{"compound": "AuSn2", "space_group": "C2/c", "system": "(0 0 1) facet, 10.7 Å thin film", "method": "vdW-DF2", "remark": "doubtful", "density of states N(E) averaged over approximately EF ± 0.2 eV [states/eV per atom]": 0.512}
{"compound": "CoFeNi", "space_group": "P4/mmm", "method": "optPBE-vdW", "density of states N(E) averaged over approximately EF ± 0.2 eV [states/eV per atom]": 1.087, "spin polarization P close to the Fermi level [%]": -61.66, "largest on-site spin moment [Bohr magnetons]": 2.490}
{"compound": "RhSb2Sr6", "space_group": "P-62m", "system": "(10-10) facet, 15.0 Å thin film", "method": "HSE06", "remark": "doubtful", "density of states N(E) averaged over approximately EF ± 0.2 eV [states/eV per atom]": 0.386}
{"compound": "CNi6Zn2", "space_group": "Fm-3m", "system": "(1 1 1) facet, 12.5 Å thin film", "method": "PBEsol", "density of states N(E) averaged over approximately EF ± 0.2 eV [states/eV per atom]": 0.551}
{"compound": "La2Pd6Al", "space_group": "R-3m", "method": "LDA", "density of states N(E) averaged over approximately EF ± 0.2 eV [states/eV per atom]": 0.337}
{"compound": "LaNi2ScSn2", "space_group": "P-3m1", "method": "r²SCAN", "density of states N(E) averaged over approximately EF ± 0.2 eV [states/eV per atom]": 0.432}
{"compound": "Co", "space_group": "P6/mmm", "system": "(10-11) facet, 9.8 Å thin film", "method": "PBEsol+SOC", "density of states N(E) averaged over approximately EF ± 0.2 eV [states/eV per atom]": 1.062, "largest on-site spin moment [Bohr magnetons]": 1.849, "maximum on-site orbital magnetic moment (absolute value) [Bohr magnetons]": 0.105}
{"compound": "Ag5Al3", "system": "(100)-oriented slab, ~9 Å thick ({103} of the parent tetragonal lattice), outermost Ag replaced by Cu", "method": "HSE12", "density of states N(E) averaged over approximately EF ± 0.2 eV [states/eV per atom]": 0.273}
{"compound": "Si2TaTi", "space_group": "R-3m", "system": "(11-20) facet, 5.4 Å thin film", "method": "r²SCAN", "density of states N(E) averaged over approximately EF ± 0.2 eV [states/eV per atom]": 0.809}
{"compound": "BCo3", "space_group": "Pnma", "system": "(1 0 0) facet, 7.6 Å thin film", "method": "HSE06", "density of states N(E) averaged over approximately EF ± 0.2 eV [states/eV per atom]": 0.200, "spin polarization P close to the Fermi level [%]": 7.81, "largest on-site spin moment [Bohr magnetons]": 2.138}
{"compound": "BaMg", "space_group": "P4/mmm", "system": "(1 1 0) facet, 12.2 Å thin film", "method": "HSE06", "density of states N(E) averaged over approximately EF ± 0.2 eV [states/eV per atom]": 0.846}
{"compound": "AgSe3Sn2", "space_group": "Immm", "system": "(0 1 0) facet, 11.4 Å thin film", "method": "r²SCAN", "density of states N(E) averaged over approximately EF ± 0.2 eV [states/eV per atom]": 0.282}
{"compound": "ordered InP0.5As0.5", "space_group": "P-6m2", "method": "HSE06", "density of states N(E) averaged over approximately EF ± 0.2 eV [states/eV per atom]": 0.269, "mean Fermi speed [10⁵ m/s]": 8.517}
{"compound": "AgMgSr6", "space_group": "I4/mmm", "system": "(1 0 0) facet, 14.3 Å thin film", "method": "PBEsol", "density of states N(E) averaged over approximately EF ± 0.2 eV [states/eV per atom]": 1.125}
{"compound": "Ge2MgSrZn", "space_group": "I-4m2", "system": "(1 0 0) facet, 8.8 Å thin film", "method": "HSE06", "density of states N(E) averaged over approximately EF ± 0.2 eV [states/eV per atom]": 0.250}
{"compound": "NiSe", "space_group": "R-3m", "system": "isolated sheet, 4L", "method": "rVV10", "density of states N(E) averaged over approximately EF ± 0.2 eV [states/eV per atom]": 0.841}
{"compound": "Mn3Sb", "system": "(111)-oriented slab, approx. thickness 9 Å, Fe instead of the outermost Mn", "method": "rMS-RPBEl", "density of states N(E) averaged over approximately EF ± 0.2 eV [states/eV per atom]": 0.571, "spin polarization P close to the Fermi level [%]": -20.81, "largest on-site spin moment [Bohr magnetons]": 2.459}
{"compound": "In3Te", "space_group": "P4/mmm", "method": "WC", "remark": "doubtful", "density of states N(E) averaged over approximately EF ± 0.2 eV [states/eV per atom]": 0.279}
{"compound": "Co2Ni3Pt", "space_group": "R-3m", "system": "(0001) facet, 12.4 Å thin film", "method": "HSE06", "density of states N(E) averaged over approximately EF ± 0.2 eV [states/eV per atom]": 0.267}
{"compound": "RhPdAs", "space_group": "P-62m", "system": "(10-10) surface, 22.3 Å film", "method": "r²SCAN", "density of states N(E) averaged over approximately EF ± 0.2 eV [states/eV per atom]": 0.310}
{"compound": "Al5CoNi4", "space_group": "C2/m", "system": "(1 1 0) facet, 7.6 Å thin film", "method": "SCAN+rVV10", "density of states N(E) averaged over approximately EF ± 0.2 eV [states/eV per atom]": 0.470}
{"compound": "As2BaNiZn", "space_group": "I-4m2", "system": "(1 0 0) facet, 4.1 Å thin film", "method": "vdW-DF", "density of states N(E) averaged over approximately EF ± 0.2 eV [states/eV per atom]": 0.842}
{"compound": "Ag2AlTe3", "space_group": "Cc", "system": "(010) surface, 6.6 Å film", "method": "HSE06", "density of states N(E) averaged over approximately EF ± 0.2 eV [states/eV per atom]": 0.527}
{"compound": "Co2Ir", "space_group": "C2/m", "system": "(0 0 1) facet, 5.8 Å thin film", "method": "PBEsol+SOC", "density of states N(E) averaged over approximately EF ± 0.2 eV [states/eV per atom]": 1.240, "largest on-site spin moment [Bohr magnetons]": 1.788, "maximum on-site orbital magnetic moment (absolute value) [Bohr magnetons]": 0.112}